Crystal; Space group; System; Theory; Remark; Energy of formation [eV]
USbTe; P4/nmm; neutral U vacancy, 24-atom cell, from the pure elements; optPBE-vdW; doubtful: it includes the strain energy of another functional's geometry; 1.53